DFT results

## half-Heusler ThNiSn
r2SCAN+rVV10 results
net moment: 0.00 μB per atom